Computed values

Compound & System & Functional & Bond length Mo-O [Å] & Shortest bond length Mo-Mo [Å] & Longest bond length Mo-Mo [Å] & Bond length Mo-F (to the adsorbate) [Å] \\
\hline
O-covered Mo(110) (0.50 ML, threefold sites, 2×1) & surface Mo atom (bonded to O and 10 Mo, and to F of the adsorbate; 1.1 Å below the adsorbate-free surface's top heavy atom) beside intact adsorbed HfF4, at a coverage of 0.89/nm² & r2SCAN+rVV10 & 2.15 & 2.54 & 3.26 & 2.29 \\